Simulation summary

crystal & system & method & remark & result \\
\hline
rocksalt-structured Ga$_{0.75}$Sc$_{0.25}$N with substitutional Gd at a cation fraction of 16.7% & relaxed lattice parameters and positions (zero stress), one Ga$_{28}$Sc$_{12}$Gd$_8$N$_{48}$ SQS, no configurational averaging & r2SCAN+rVV10 & - & CN_eff(N) 4.6; mean bond distance of N to its bonded neighbours 2.130 Å \\
co-substituted antipolar Pbca-HfO$_2$ with V at a cation fraction of 3.12% and N at an anion fraction of 1.56% & relaxed lattice parameters and positions (zero stress), one Hf$_{31}$VO$_{63}$N SQS, no configurational averaging & r2SCAN+rVV10 & - & CN_eff(N) 1.0; mean bond distance of N to its bonded neighbours 1.637 Å \\
AlN (wurtzite), Zn content 16.7% and Hf content 16.7% of cation sites & (0001) film, +3% epitaxial strain, one Al$_{32}$Zn$_8$Hf$_8$N$_{48}$ SQS supercell & r2SCAN+rVV10 & - & CN_eff(N) 3.8; mean bond distance of N to its bonded neighbours 1.960 Å \\
layered hexagonal GaN co-doped with 8.33 cat% Sr and 8.33 cat% Zr, held flat & relaxed lattice parameters and positions (zero stress), one Ga$_{40}$Sr$_4$Zr$_4$N$_{48}$ SQS, no configurational averaging & r2SCAN+rVV10 & - & CN_eff(N) 3.4; mean bond distance of N to its bonded neighbours 1.980 Å \\
rocksalt-structured Al$_{0.75}$Sc$_{0.25}$N with substitutional Y at a cation fraction of 12.5% & relaxed lattice parameters and positions (zero stress), one Al$_{30}$Sc$_{12}$Y$_6$N$_{48}$ SQS, no configurational averaging & r2SCAN+rVV10 & - & CN_eff(N) 5.4; mean bond distance of N to its bonded neighbours 2.113 Å \\
zinc blende Al0.67Sc0.33N with Ti on 18.8% of the cation sites and compensating vacancies on 6.25% of the cation sites & stress-free, one quasi-random Al20Sc16Ti9N48 cell & r2SCAN+rVV10 & - & CN_eff(N) 3.5; mean bond distance of N to its bonded neighbours 1.949 Å \\
layered hexagonal AlN co-doped with 16.7 cat% Ca and 16.7 cat% Hf, held flat & relaxed lattice parameters and positions (zero stress), one Al$_{32}$Ca$_8$Hf$_8$N$_{48}$ SQS, no configurational averaging & r2SCAN+rVV10 & - & CN_eff(N) 4.1; mean bond distance of N to its bonded neighbours 2.017 Å \\
AlN (wurtzite), Ca content 12.5% and Si content 12.5% of cation sites & relaxed lattice parameters and positions (zero stress), one Al$_{36}$Ca$_6$Si$_6$N$_{48}$ SQS, no configurational averaging & r2SCAN+rVV10 & - & CN_eff(N) 3.5; mean bond distance of N to its bonded neighbours 1.876 Å \\
layered hexagonal AlN co-doped with 8.33 cat% Zn and 4.17 cat% V, held flat & relaxed lattice parameters and positions (zero stress), one Al$_{42}$Zn$_4$V$_2$N$_{48}$ SQS, no configurational averaging & r2SCAN+rVV10 & - & CN_eff(N) 4.5; mean bond distance of N to its bonded neighbours 1.946 Å \\
rock salt-type AlN:Zn,Hf (12.5% Zn, 12.5% Hf, relative to all cations) & relaxed lattice parameters and positions (zero stress), one Al$_{36}$Zn$_6$Hf$_6$N$_{48}$ SQS, no configurational averaging & r2SCAN+rVV10 & - & CN_eff(N) 5.8; mean bond distance of N to its bonded neighbours 2.067 Å \\
cubic zinc-blende AlN with 16.7% of the cations substituted by Mg and 8.33% by V & relaxed lattice parameters and positions (zero stress), one Al$_{36}$Mg$_8$V$_4$N$_{48}$ SQS, no configurational averaging & r2SCAN+rVV10 & - & CN_eff(N) 3.7; mean bond distance of N to its bonded neighbours 1.897 Å \\
layered hexagonal AlN co-doped with 16.7 cat% Mg and 8.33 cat% Ta, held flat & in-plane cell vectors of the wurtzite phase's (0001) plane scaled by -3% biaxial strain, one special quasi-random Al$_{36}$Mg$_8$Ta$_4$N$_{48}$ cell & r2SCAN+rVV10 & - & CN_eff(N) 3.3; mean bond distance of N to its bonded neighbours 1.801 Å \\
layered hexagonal (held flat) Al0.67Sc0.33N with Be on 8.33% of the cation sites and O on 8.33% of the anion sites & stress-free, one quasi-random Al28Sc16Be4N44O4 cell & r2SCAN+rVV10 & - & CN_eff(N) 4.3; mean bond distance of N to its bonded neighbours 1.983 Å; CN_eff(O) 3.0; mean bond distance of O to its bonded neighbours 1.925 Å \\
Hf$_{0.5}$Zr$_{0.5}$O$_2$, tetragonal, S.G. P42/nmc, N on 3.12% of anion sites, compensating O vacancies on 1.56% of O sites & epitaxially strained to the (001) plane of the polar phase at 0% biaxial strain, in its own lowest-energy orientation, single Hf$_{16}$Zr$_{16}$O$_{61}$N$_2$ SQS & r2SCAN+rVV10 & the tetragonal cell is distorted, and is tetragonal only on average & CN_eff(N) 3.8; mean bond distance of N to its bonded neighbours 2.160 Å \\
rs-Al$_{0.67}$Sc$_{0.33}$N with 12.5% Ge and 4.17% charge-compensating vacancies on the cation sites & relaxed lattice parameters and positions (zero stress), one Al$_{24}$Sc$_{16}$Ge$_6$N$_{48}$ SQS, no configurational averaging & r2SCAN+rVV10 & - & CN_eff(N) 5.5; mean bond distance of N to its bonded neighbours 2.089 Å \\
wurtzite GaN with Be on 25% of the cation sites and Hf on 25% of the cation sites & stress-free, one quasi-random Ga24Be12Hf12N48 cell & r2SCAN+rVV10 & - & CN_eff(N) 3.7; mean bond distance of N to its bonded neighbours 1.919 Å \\
cubic zinc-blende GaN with 6.25% of the cations substituted by Zn and 2.08% by Mo & relaxed lattice parameters and positions (zero stress), one Ga$_{44}$Zn$_3$MoN$_{48}$ SQS, no configurational averaging & r2SCAN+rVV10 & - & CN_eff(N) 4.0; mean bond distance of N to its bonded neighbours 1.946 Å \\
Ga-substituted Al$_{0.75}$Sc$_{0.25}$N in the layered hexagonal phase, kept flat, with Ga at 8.33% cation-site occupancy & in-plane cell vectors of the wurtzite phase's (0001) plane scaled by 0% biaxial strain, one special quasi-random Al$_{32}$Sc$_{12}$Ga$_4$N$_{48}$ cell & r2SCAN+rVV10 & - & CN_eff(N) 3.5; mean bond distance of N to its bonded neighbours 1.883 Å \\
cubic zinc-blende GaN with 25% of the cations substituted by Mg and 12.5% by Nb & relaxed lattice parameters and positions (zero stress), one Ga$_{30}$Mg$_{12}$Nb$_6$N$_{48}$ SQS, no configurational averaging & r2SCAN+rVV10 & - & CN_eff(N) 3.8; mean bond distance of N to its bonded neighbours 1.973 Å \\
GaN (wurtzite), Ca content 16.7% and Ti content 16.7% of cation sites & (0001) film, 0% epitaxial strain, one Ga$_{32}$Ca$_8$Ti$_8$N$_{48}$ SQS supercell & r2SCAN+rVV10 & - & CN_eff(N) 3.5; mean bond distance of N to its bonded neighbours 1.962 Å \\
antipolar orthorhombic (Pbca) Hf0.5Zr0.5O2 with Ta on 3.12% of the cation sites and N on 1.56% of the anion sites & stress-free, one quasi-random Zr16Hf15TaO63N cell & r2SCAN+rVV10 & - & CN_eff(N) 3.8; mean bond distance of N to its bonded neighbours 2.111 Å; CN_eff(O) 3.4; mean bond distance of O to its bonded neighbours 2.138 Å \\
layered hexagonal (held flat) AlN with Mg on 25% of the cation sites and Ta on 12.5% of the cation sites & clamped to the wurtzite phase's (0001) plane at +2% biaxial strain, one quasi-random Al30Mg12Ta6N48 cell & r2SCAN+rVV10 & - & CN_eff(N) 4.1; mean bond distance of N to its bonded neighbours 1.934 Å \\
Ga-substituted Al$_{0.67}$Sc$_{0.33}$N in the layered hexagonal phase, kept flat, with Ga at 8.33% cation-site occupancy & in-plane cell vectors of the wurtzite phase's (0001) plane scaled by +3% biaxial strain, one special quasi-random Al$_{28}$Sc$_{16}$Ga$_4$N$_{48}$ cell & r2SCAN+rVV10 & - & CN_eff(N) 4.2; mean bond distance of N to its bonded neighbours 1.982 Å \\
wurtzite Al$_{0.67}$Sc$_{0.33}$N containing 8.33 at.% lanthanum relative to total cations & (0001) film, -2% epitaxial strain, one Al$_{28}$Sc$_{16}$La$_4$N$_{48}$ SQS supercell & r2SCAN+rVV10 & - & CN_eff(N) 3.6; mean bond distance of N to its bonded neighbours 1.955 Å \\
rock salt Al0.83Sc0.17N with In on 2.08% of the cation sites & stress-free, one quasi-random Al39Sc8InN48 cell & r2SCAN+rVV10 & - & CN_eff(N) 5.8; mean bond distance of N to its bonded neighbours 2.063 Å \\
wurtzite Al$_{0.67}$Sc$_{0.33}$N carrying Zn on the cation sublattice at 8.33% site occupancy and O on the anion sublattice at 8.33% site occupancy & relaxed lattice parameters and positions (zero stress), one Al$_{28}$Sc$_{16}$Zn$_4$N$_{44}$O$_4$ SQS, no configurational averaging & r2SCAN+rVV10 & - & CN_eff(N) 3.8; mean bond distance of N to its bonded neighbours 1.947 Å; CN_eff(O) 3.7; mean bond distance of O to its bonded neighbours 2.015 Å \\
Hf-doped zinc-blende Al$_{0.67}$Sc$_{0.33}$N (12.5% of cation sites) with 4.17% compensating cation vacancies & relaxed lattice parameters and positions (zero stress), one Al$_{24}$Sc$_{16}$Hf$_6$N$_{48}$ SQS, no configurational averaging & r2SCAN+rVV10 & - & CN_eff(N) 3.7; mean bond distance of N to its bonded neighbours 1.975 Å \\
wurtzite AlN with Mg on 8.33% of the cation sites and Si on 8.33% of the cation sites & (0001) film at +3% biaxial strain, one quasi-random Al40Mg4Si4N48 cell & r2SCAN+rVV10 & - & CN_eff(N) 3.8; mean bond distance of N to its bonded neighbours 1.906 Å \\
wurtzite GaN with Li on 2.08% of the cation sites and Ti on 4.17% of the cation sites & stress-free, one quasi-random Ga45Ti2LiN48 cell & r2SCAN+rVV10 & - & CN_eff(N) 4.0; mean bond distance of N to its bonded neighbours 1.945 Å \\
zinc blende Al$_{0.75}$Sc$_{0.25}$N doped with 12.5% La on the cation sites & relaxed lattice parameters and positions (zero stress), one Al$_{30}$Sc$_{12}$La$_6$N$_{48}$ SQS, no configurational averaging & r2SCAN+rVV10 & - & CN_eff(N) 3.5; mean bond distance of N to its bonded neighbours 1.967 Å \\
GaN (wurtzite), Be content 16.7% and Zr content 16.7% of cation sites & relaxed lattice parameters and positions (zero stress), one Ga$_{32}$Be$_8$Zr$_8$N$_{48}$ SQS, no configurational averaging & r2SCAN+rVV10 & - & CN_eff(N) 3.9; mean bond distance of N to its bonded neighbours 1.939 Å \\
Gd-substituted Al$_{0.83}$Sc$_{0.17}$N in the layered hexagonal phase, kept flat, with Gd at 12.5% cation-site occupancy & relaxed lattice parameters and positions (zero stress), one Al$_{34}$Sc$_8$Gd$_6$N$_{48}$ SQS, no configurational averaging & r2SCAN+rVV10 & - & CN_eff(N) 4.2; mean bond distance of N to its bonded neighbours 2.011 Å \\